Calculated properties

Calculations on Zn2SbBF4 (space group Pna21) with r2SCAN+rVV10 yield a formation energy of -2.02 eV per atom.
With HSE06, we obtain for monoclinic AgZnInSe3 (space group Cm) a calculated band gap of 0.95 eV.